First-principles data

compound	symmetry	case	functional	remark	result
MgLaIrSi2 (100) surface	I-4m2	6.2 Å thick layer	vdW-DF2	doubtful: it includes the strain energy of another functional's geometry	surface energy 1.3 J/m2
TaRh2Zn	I4/mmm	(100) surface, 10.2 Å film	HISS+SOC	-	density of states within about 0.2 eV of the Fermi level 0.451 states/eV per atom
In4Al2PAs5	P3m1	neutral antisite Al on the As sublattice (site 5 of 5), 36 atoms per supercell	WC	doubtful	net spin moment of the cell 0.248 μB; largest spin moment on one atom 0.049 μB
Co3PtCu3	R3m	-	vdW-DF2	-	net moment 0.7 μB/atom